DFT results

C10H9ClN2O6 (P-1)
functional: r2SCAN+rVV10
EFG V_zz (Cl): 38.6 ×10²¹ V/m²
chlorine electric field gradient (EFG) asymmetry parameter: 0.21
magnitude of the Cl quadrupole coupling constant: 76.3 MHz
Cl NQR frequency ν_NQR (highest line): 38.4 MHz

Sb2V (I4/mcm)
functional: r2SCAN meta-GGA
electron occupation of the 3d subshell per vanadium atom: 4.0
normalized first moment of the occupied V 3d projected density of states about E_F: -2.00 eV
electron occupation of the 5s subshell per antimony atom: 1.7
normalized first moment of the occupied Sb 5s projected density of states about E_F: -9.73 eV
electron occupation of the 5p subshell per antimony atom: 3.4
normalized first moment of the occupied Sb 5p projected density of states about E_F: -3.64 eV

GeScTa (P4/nmm)
functional: r2SCAN meta-GGA
electron occupation of the 4p subshell per germanium atom: 3.3
normalized first moment of the occupied Ge 4p projected density of states about E_F: -2.97 eV

CuSi3Sr (I4mm)
functional: r2SCAN meta-GGA
color coordinate L*: 80
a*: -3
b* value: -2
C* (CIELAB color): 3

Sc5Rh6In (Cmmm)
functional: r2SCAN meta-GGA
absorptive part of the interband relative permittivity at 3 eV: 8.0
absorptive part of the interband relative permittivity at 5 eV: 13

O14P4PbV2 (P-1)
functional: r2SCAN+U shifted to the HSE06 gap
optical absorption edge at 1 μm⁻¹ (direct transitions only): 3.30 eV
theoretical absorption onset relative to the band gap: 0.12 eV
optical absorption edge at 10 μm⁻¹ (direct transitions only): 5.39 eV
direct absorption coefficient at 589 nm: 0.00 per μm
ideal solar conversion efficiency of a 0.5 micron thick PV cell without phonon-assisted absorption: 1.7 %

Y3Bi2Sb (P-3m1)
functional: HSE06 hybrid DFT
theoretical electronic band gap: 0.0 eV

Zr4Ru7Ge6 (Im-3m)
functional: r2SCAN meta-GGA
formation enthalpy: -0.7 eV/atom

Bi4Sc3Zr (Cmmm)
functional: r2SCAN+rVV10
plasma frequency ω_p: 3.37 eV
root-mean-square Fermi velocity: 5.67 ×10⁵ m/s
electrical resistivity times electron MFP: 24.9 ×10⁻¹⁶ Ω m²
ω_p,min: 3.27 eV
max. plasma freq.: 3.44 eV
resistivity–mean free path product along the best axis: 23.8 ×10⁻¹⁶ Ω m²

HfO2 (C2/m)
functional: r2SCAN meta-GGA
first-order pressure coefficient of the electronic gap: 27.7 meV/GPa
theoretical hydrostatic deformation potential of the gap (dE_g/dlnV): -5.07 eV
theoretical a_V (lowest direct gap): -5.18 eV
K: 183 GPa
lab value: HfO2 (PbCl2 type, Pnma): bulk modulus = 340 GPa

Ag2Br6LiTl (R3)
functional: r2SCAN+rVV10
distance to the convex hull: 24 meV/atom
atomization energy per atom: 2.65 eV/atom
volumetric mass density: 5.62 g/cm^3
ΔE_f with SOC: -0.721 eV/atom

KEuFeH6 (F-43m)
functional: r2SCAN meta-GGA
electron occupation of the 3d subshell per iron atom: 6.8
centre of gravity of the occupied Fe 3d states with respect to the top of the valence band: -2.20 eV
electron occupation of the 1s subshell per hydrogen atom: 1.2
centre of gravity of the occupied H 1s states with respect to the top of the valence band: -3.96 eV